* B in the core of the Σ5 (001) CSL twist boundary in bcc Mo, 1.01 at/nm² of solute: RPBE (remark: the same calculation in r2SCAN missed its lab check) E_seg at the most stable site (reference: most stable site in bulk Mo, negative = bound) -3.17 eV